Simulation summary

compound & space group & system & theory & result \\
\hline
Al2 Li3 & R-3m & (11-20)-plane biaxial strain: +2.4% & r2SCAN meta-GGA & electronic DOS in a window of about ±0.2 eV centered on the Fermi energy 0.185 states/eV per atom; strain energy 5.018 meV/atom; avg. in-plane stress (+ = tension) 2.285 GPa \\
SnGe2 & C2/m & - & PBE+D3 & electronic DOS in a window of about ±0.2 eV centered on the Fermi energy 0.059 states/eV per atom \\